According to MACE-MPA-0 (machine-learned potential), orthorhombic Ru3Co3Rh2 (space group Pmm2) has a transverse elastic wave velocity in the polycrystal of 3.406 km/s and a Θ_D (elastic) of 482.0 K.
At the MACE-MPA-0 (machine-learned potential) level, orthorhombic Y8ON5 (space group Cmmm) shows a transverse elastic wave velocity in the polycrystal of 3.891 km/s and a Θ_D (elastic) of 498.5 K.
According to PET-OMat-S (machine-learned potential), monoclinic PtCdAg3 (space group Cm) has a transverse elastic wave velocity in the polycrystal of 1.530 km/s and a Θ_D (elastic) of 196.9 K.
According to PBEsol, tetragonal MnAg3S4 (space group I-42m) has a transverse elastic wave velocity in the polycrystal of 1.458 km/s and a Θ_D (elastic) of 179.9 K.
At the EAM (force field) level, orthorhombic Ag6CuPt7 (space group Amm2) shows a transverse elastic wave velocity in the polycrystal of 1.744 km/s and a Θ_D (elastic) of 234.7 K.
According to r²SCAN, monoclinic Y2Ni2AlGa3 (space group Cm) has a transverse elastic wave velocity in the polycrystal of 3.007 km/s and a Θ_D (elastic) of 384.7 K.
According to HSE12, monoclinic Mg6TeSe5 (space group C2/m) has a transverse elastic wave velocity in the polycrystal of 3.142 km/s and a Θ_D (elastic) of 373.5 K.
According to PET-OMAD-S (machine-learned potential), Ti3Au3Zn3AlGa2 (space group P-1) has a transverse elastic wave velocity in the polycrystal of 2.194 km/s and a Θ_D (elastic) of 294.7 K.
At the PET-OMat-S (machine-learned potential) level, Cu4Mg2TiSnS2Te6 (space group Cm) shows a transverse elastic wave velocity in the polycrystal of 1.810 km/s and a Θ_D (elastic) of 201.4 K.
At the PET-OMat-S (machine-learned potential) level, monoclinic Ge6Si5C (space group Cm) shows a transverse elastic wave velocity in the polycrystal of 3.630 km/s and a Θ_D (elastic) of 439.4 K.
At the PET-OMat-S (machine-learned potential) level, monoclinic SrCa3Ge2S8 (space group C2) shows a transverse elastic wave velocity in the polycrystal of 2.710 km/s and a Θ_D (elastic) of 303.5 K.
According to r²SCAN, orthorhombic HfNi5RuZn (space group Amm2) has a transverse elastic wave velocity in the polycrystal of 2.185 km/s and a Θ_D (elastic) of 317.7 K.
At the MACE-MPA-0 (machine-learned potential) level, triclinic CoNiAl12 (space group P-1) shows a transverse elastic wave velocity in the polycrystal of 2.950 km/s and a Θ_D (elastic) of 397.3 K.
At the r²SCAN level, tetragonal Ti6CuRhPt4 (space group I4/mmm) shows a transverse elastic wave velocity in the polycrystal of 2.490 km/s and a Θ_D (elastic) of 337.7 K.
At the r²SCAN level, Ga4Se3STe2 (space group Cm) shows a transverse elastic wave velocity in the polycrystal of 2.039 km/s and a Θ_D (elastic) of 220.1 K.
According to PET-MAD-S 1.6 (machine-learned potential), Ti2Nb3MoSi2 (space group C2) has a transverse elastic wave velocity in the polycrystal of 3.320 km/s and a Θ_D (elastic) of 440.1 K.
According to PBEsol, monoclinic LiCu2TaSeS3 (space group Cm) has a transverse elastic wave velocity in the polycrystal of 1.779 km/s and a Θ_D (elastic) of 208.2 K.
According to PBEsol, triclinic Y8Si3Ge5O28 (space group P1) has a transverse elastic wave velocity in the polycrystal of 3.531 km/s and a Θ_D (elastic) of 505.3 K.
According to MACE-MPA-0 (machine-learned potential), monoclinic Ta2Mn7FeCd2 (space group Pm) has a transverse elastic wave velocity in the polycrystal of 2.479 km/s and a Θ_D (elastic) of 348.0 K.
According to MACE-MPA-0 (machine-learned potential), orthorhombic V3PtRh4 (space group Amm2) has a transverse elastic wave velocity in the polycrystal of 2.813 km/s and a Θ_D (elastic) of 389.3 K.
According to SevenNet-0 (machine-learned potential), Y8O3N (space group C222) has a transverse elastic wave velocity in the polycrystal of 2.549 km/s and a Θ_D (elastic) of 312.8 K.
At the PBEsol level, Li2In4Bi2SeS3 (space group C2) shows a transverse elastic wave velocity in the polycrystal of 1.572 km/s and a Θ_D (elastic) of 174.2 K.
At the r²SCAN level, trigonal Sc3Ag3TeSe5 (space group P31m) shows a transverse elastic wave velocity in the polycrystal of 1.838 km/s and a Θ_D (elastic) of 217.8 K.
At the PET-OMat-S (machine-learned potential) level, orthorhombic Cs3RbIr2Cl2Br10 (space group Pmm2) shows a transverse elastic wave velocity in the polycrystal of 1.017 km/s and a Θ_D (elastic) of 102.6 K.